Relaxed structures from a DFT study of the Σ9 (771)/(-5-57)[1-10] asymmetric tilt grain boundary in rock-salt MgO

They can include metastable forms and reference structures, such as a clean host or a free molecule. Learned potentials proposed many of the starting structures, and made any amorphous part.

One form of the boundary (70 Mg and 70 O atoms), relaxed in r2SCAN:
140
Lattice="2.9725 0 0 -1.4863 14.7881 0 -1.4863 -2.9417 30.6019" pbc="T T T"
O 0 0 0
Mg 1.486 12.692 0.155
O 1.486 10.623 0.375
Mg 1.486 8.513 0.605
O 1.486 6.409 0.87
Mg 1.486 4.326 1.101
O 1.486 2.233 1.334
Mg 1.486 0.162 1.475
O 0 12.868 1.631
Mg 0 10.752 1.867
O 0 8.665 2.06
Mg 0 6.564 2.36
O 0 4.439 2.594
Mg 0 2.392 2.83
O 0 0.317 2.976
Mg 1.486 12.985 3.063
O 1.486 10.941 3.316
Mg 1.486 8.819 3.531
O 1.486 6.698 3.81
Mg 1.486 4.614 4.078
Mg 1.486 0.467 4.43
O 1.486 2.483 4.409
O 0 13.212 4.544
O 0 8.991 4.931
Mg 0 11.042 4.875
Mg 0 6.933 5.346
O 0 4.707 5.534
Mg -1.486 13.238 5.833
O 0 0.432 6.045
Mg 0 2.671 5.973
O -1.486 11.406 6.208
Mg 1.486 9.086 6.411
O 1.486 7.096 6.716
Mg 1.486 5.101 6.924
Mg 1.486 0.615 7.518
O 1.486 2.616 7.621
O 0 9.635 7.619
Mg -1.486 10.943 8.218
O 0 5.054 8.287
O 0 0.027 8.845
Mg 0 8.417 9.013
Mg 0 3.309 9.176
Mg 1.486 5.806 9.37
O 0 11.895 9.366
O -1.486 9.314 9.997
Mg 1.486 0.668 10.114
Mg -1.486 12.97 10.228
O 0 6.883 10.302
O 1.486 4.261 10.603
O 0 1.794 10.942
Mg 0 10.466 10.891
O 1.486 -0.787 11.442
Mg 1.486 7.912 11.438
Mg 0 5.289 11.719
O -1.486 11.466 11.949
Mg 1.486 2.813 12.024
Mg 0 0.228 12.54
O 0 8.918 12.46
O 1.486 6.358 12.783
Mg 0 12.498 12.941
O 0 3.828 13.145
O 1.486 1.292 13.53
Mg -1.486 9.978 13.456
Mg 0 7.422 13.881
O 0 -1.241 14.015
Mg 1.486 4.871 14.224
O 0 11.013 14.51
Mg 0 2.336 14.604
O -1.486 8.464 14.943
Mg 1.486 -0.21 15.076
O 0 5.923 15.301
Mg -1.486 12.056 15.526
O 1.486 3.382 15.659
Mg 0 9.51 15.998
O 0 0.833 16.092
Mg -1.486 6.976 16.378
O 0 13.088 16.586
Mg 0 4.424 16.721
Mg 1.486 1.868 17.146
O -1.486 10.555 17.071
O 0 8.018 17.457
Mg 0 -0.652 17.661
O -1.486 5.488 17.819
O 0 2.929 18.142
Mg 0 11.618 18.062
Mg -1.486 9.033 18.578
O 1.486 0.38 18.653
Mg 0 6.557 18.883
Mg -1.486 3.934 19.164
O -1.486 12.634 19.16
Mg 0 1.381 19.711
O 0 10.052 19.66
O -1.486 7.585 19.999
O 0 4.964 20.3
Mg 1.486 -1.123 20.374
Mg -1.486 11.178 20.488
O 1.486 2.532 20.605
O 0 -0.049 21.236
Mg -1.486 6.041 21.232
Mg 0 8.538 21.426
Mg 0 3.429 21.589
O 0 11.819 21.757
O 0 6.793 22.315
Mg 1.486 0.904 22.383
O 0 2.212 22.983
O -1.486 9.231 22.981
Mg -1.486 11.231 23.084
Mg -1.486 6.745 23.678
O -1.486 4.751 23.886
Mg -1.486 2.76 24.191
O 1.486 0.441 24.394
Mg 0 9.176 24.629
O 0 11.414 24.557
Mg 1.486 -1.392 24.769
O 0 7.139 25.068
Mg 0 4.913 25.256
Mg 0 0.804 25.727
O 0 2.856 25.67
O 0 -1.366 26.058
O -1.486 9.363 26.193
Mg -1.486 11.379 26.171
Mg -1.486 7.232 26.523
O -1.486 5.148 26.792
Mg -1.486 3.028 27.071
O -1.486 0.905 27.286
Mg -1.486 -1.139 27.539
O 0 11.529 27.626
Mg 0 9.454 27.772
O 0 7.408 28.008
Mg 0 5.283 28.242
O 0 3.182 28.542
Mg 0 1.094 28.735
O 0 -1.021 28.971
Mg -1.486 11.684 29.127
O -1.486 9.613 29.268
Mg -1.486 7.52 29.501
O -1.486 5.438 29.732
Mg -1.486 3.333 29.997
O -1.486 1.224 30.227
Mg -1.486 -0.846 30.447

One form of the boundary (71 Mg and 71 O atoms), relaxed in r2SCAN:
142
Lattice="2.9725 0 0 -1.4863 14.7881 0 0 7.0149 31.2554" pbc="T T T"
O 0.743 7.394 0
Mg 0.743 5.321 0.219
O 0.743 3.216 0.413
Mg 0.743 1.133 0.639
O -0.743 13.812 0.832
Mg -0.743 11.705 1.049
O -0.743 9.63 1.272
Mg 2.229 7.54 1.498
O 2.229 5.464 1.691
Mg 2.229 3.387 1.903
O 2.229 1.265 2.121
Mg 0.743 13.96 2.285
O 0.743 11.868 2.545
Mg 0.743 9.754 2.749
O 0.743 7.705 2.987
Mg 0.743 5.621 3.204
O 0.743 3.503 3.343
Mg 0.743 1.45 3.575
O -0.743 14.101 3.756
Mg -0.743 12 3.989
O -0.743 9.941 4.232
Mg 2.229 7.81 4.52
O 2.229 5.783 4.653
Mg 2.229 3.735 4.878
O 2.229 1.531 5.126
Mg 0.743 14.254 5.171
O 0.743 12.173 5.541
Mg 0.743 10.056 5.683
O 0.743 8.041 6.021
O 0.743 3.788 6.181
Mg 0.743 5.756 6.251
Mg 0.743 1.934 6.459
O -0.743 14.342 6.609
Mg -0.743 12.359 6.933
O -0.743 10.302 7.15
Mg 2.229 8.077 7.523
O 2.229 6.118 7.648
Mg 0.743 14.813 7.882
O -0.743 16.14 8.5
Mg 0.743 10.223 8.574
Mg 0.743 6.06 9.019
O 0.743 13.347 9.092
O 0.743 8.331 9.2
Mg 2.229 2.199 9.748
O -0.743 10.854 9.718
Mg -0.743 14.261 10.204
O 2.229 5.836 10.435
Mg 0.743 11.877 10.608
O 0.743 3.11 10.771
Mg 2.229 9.247 10.86
O 0.743 15.382 11.141
Mg 0.743 6.671 11.527
Mg 2.229 4.215 11.699
O -0.743 12.882 11.687
O 0.743 10.266 12.029
Mg -0.743 16.455 12.238
O 2.229 7.808 12.392
Mg 0.743 13.906 12.722
O 0.743 5.229 12.91
Mg -0.743 11.327 13.084
O 0.743 17.471 13.294
Mg 0.743 8.836 13.493
O -0.743 14.947 13.739
Mg 2.229 6.246 13.966
O 0.743 12.39 14.162
Mg 0.743 3.726 14.336
O 2.229 9.855 14.567
Mg 0.743 16.002 14.781
O 0.743 7.321 14.97
Mg -0.743 13.433 15.221
O 2.229 4.773 15.422
Mg 0.743 10.902 15.628
O -0.743 17.03 15.834
Mg 2.229 8.37 16.034
O 0.743 14.482 16.286
Mg 0.743 5.801 16.474
O -0.743 11.948 16.688
Mg 0.743 18.078 16.92
O 0.743 9.413 17.093
Mg -0.743 15.557 17.29
O 2.229 6.856 17.516
Mg 0.743 12.967 17.763
O 0.743 4.332 17.962
Mg 2.229 10.476 18.171
O 0.743 16.574 18.345
Mg 0.743 7.897 18.534
O -0.743 13.995 18.863
Mg 2.229 5.348 19.017
O 0.743 11.537 19.227
O 2.229 8.921 19.569
Mg -0.743 17.588 19.557
Mg 0.743 15.132 19.728
O 0.743 6.421 20.114
Mg -0.743 12.556 20.396
O 0.743 18.693 20.485
Mg 0.743 9.926 20.647
O -0.743 15.967 20.82
Mg 2.229 7.542 21.052
O 2.229 10.949 21.537
Mg -0.743 19.604 21.507
O 0.743 13.472 22.055
O 0.743 8.456 22.163
Mg 0.743 15.744 22.237
Mg 0.743 11.58 22.682
O 2.229 5.663 22.755
Mg 0.743 6.99 23.373
O -0.743 15.685 23.607
Mg -0.743 13.726 23.732
O 2.229 11.501 24.106
Mg 2.229 9.444 24.322
O 2.229 7.461 24.647
Mg 0.743 19.869 24.796
Mg 0.743 16.047 25.004
O 0.743 18.015 25.074
O 0.743 13.762 25.235
Mg 0.743 11.747 25.573
O 0.743 9.63 25.715
Mg 0.743 7.549 26.085
O -0.743 20.272 26.129
Mg -0.743 18.068 26.377
O -0.743 16.02 26.602
Mg -0.743 13.993 26.736
O 2.229 11.862 27.023
Mg 2.229 9.803 27.266
O 2.229 7.702 27.499
Mg 0.743 20.353 27.681
O 0.743 18.3 27.912
Mg 0.743 16.182 28.052
O 0.743 14.098 28.268
Mg 0.743 12.049 28.507
O 0.743 9.935 28.71
Mg 0.743 7.843 28.97
O -0.743 20.538 29.135
Mg -0.743 18.416 29.352
O -0.743 16.339 29.564
Mg -0.743 14.263 29.757
O 2.229 12.173 29.983
Mg 2.229 10.098 30.206
O 2.229 7.991 30.424
Mg 0.743 20.67 30.616
O 0.743 18.587 30.843
Mg 0.743 16.482 31.036

One form of the boundary (70 Mg and 70 O atoms), relaxed in r2SCAN:
140
Lattice="2.9725 0 0 -1.4863 14.7881 0 0 -2.3118 30.8061" pbc="T T T"
Mg 0 0 0
O 1.486 12.672 0.222
Mg 1.486 10.583 0.417
O 1.486 8.505 0.658
Mg 1.486 6.431 0.846
O 1.486 4.361 1.055
Mg 1.486 2.261 1.254
O 1.486 0.146 1.448
Mg 0 12.835 1.692
O 0 10.725 1.912
Mg 0 8.653 2.156
O 0 6.589 2.343
Mg 0 4.496 2.556
O 0 2.409 2.708
Mg 0 0.296 2.902
O 1.486 12.965 3.159
Mg 1.486 10.893 3.349
O 1.486 8.827 3.694
Mg 1.486 6.72 3.832
O 1.486 4.648 4.039
Mg 1.486 2.54 4.198
O 1.486 0.433 4.319
Mg 0 13.192 4.669
O 0 11.029 4.864
Mg 0 8.981 5.209
O 0 6.911 5.31
O 0 2.648 5.631
Mg 0 4.659 5.573
Mg 0 0.626 5.776
Mg 1.486 11.29 6.148
O 1.486 13.2 6.084
Mg 1.486 6.825 6.742
O 1.486 9.469 6.905
O 1.486 4.796 7.034
O 1.486 0.616 7.148
Mg 1.486 2.632 7.238
Mg 1.486 14.115 7.891
O 0 6.932 8.065
Mg 0 9.824 8.516
O 0 2.899 8.649
Mg 0 4.947 8.619
Mg 1.486 7.389 9.31
O 0 13.721 9.298
O 1.486 10.873 9.49
Mg 1.486 2.579 10.061
O 0 8.492 10.136
O 1.486 5.806 10.424
Mg 0 -0.271 10.497
Mg 0 12.019 10.482
O 0 3.31 11.219
Mg 1.486 9.519 11.156
O 1.486 0.841 11.358
Mg 0 6.833 11.588
O 1.486 13.029 11.776
Mg 1.486 4.399 12.03
O 0 10.533 12.15
Mg 0 1.865 12.547
O 1.486 7.94 12.595
Mg 1.486 -0.727 12.89
O 0 5.441 13.098
Mg 1.486 11.552 13.209
O 1.486 2.861 13.625
Mg 0 8.998 13.654
O 0 0.324 13.933
Mg 1.486 6.466 14.137
O 0 12.592 14.325
Mg 0 3.917 14.601
O 1.486 10.056 14.68
Mg 1.486 1.389 15.051
O 0 7.509 15.162
Mg 0 -1.156 15.403
O 1.486 4.967 15.644
Mg 0 11.087 15.755
O 0 2.421 16.126
Mg 1.486 8.559 16.205
O 1.486 -0.116 16.481
Mg 0 6.01 16.669
O 1.486 12.152 16.873
Mg 1.486 3.478 17.152
O 0 9.615 17.181
Mg 0 0.924 17.597
O 1.486 7.035 17.709
Mg 0 13.203 17.916
O 0 4.536 18.211
Mg 1.486 10.611 18.259
O 1.486 1.943 18.657
Mg 0 8.077 18.776
O 0 -0.553 19.03
Mg 1.486 5.643 19.218
O 0 11.635 19.448
O 1.486 9.166 19.587
Mg 0 2.958 19.65
Mg 1.486 0.458 20.324
Mg 1.486 12.747 20.31
O 0 6.671 20.382
O 1.486 3.984 20.67
Mg 0 9.897 20.745
O 0 1.603 21.317
O 1.486 -1.245 21.508
Mg 0 5.087 21.496
Mg 1.486 7.529 22.187
O 1.486 9.577 22.157
Mg 1.486 2.652 22.29
O 1.486 5.544 22.741
Mg 0 -1.639 22.916
Mg 0 9.844 23.568
O 0 11.86 23.658
O 0 7.68 23.773
O 0 3.007 23.901
Mg 0 5.651 24.065
O 0 -0.724 24.722
Mg 0 1.186 24.658
Mg 1.486 11.85 25.03
Mg 1.486 7.817 25.233
O 1.486 9.828 25.175
O 1.486 5.565 25.496
Mg 1.486 3.495 25.597
O 1.486 1.447 25.943
Mg 1.486 -0.716 26.137
O 0 12.043 26.487
Mg 0 9.937 26.608
O 0 7.829 26.767
Mg 0 5.757 26.975
O 0 3.649 27.112
Mg 0 1.583 27.457
O 0 -0.489 27.647
Mg 1.486 12.18 27.904
O 1.486 10.067 28.098
Mg 1.486 7.98 28.25
O 1.486 5.887 28.463
Mg 1.486 3.823 28.651
O 1.486 1.752 28.894
Mg 1.486 -0.359 29.114
O 0 12.331 29.358
Mg 0 10.216 29.552
O 0 8.115 29.751
Mg 0 6.045 29.96
O 0 3.971 30.148
Mg 0 1.893 30.39
O 0 -0.196 30.584
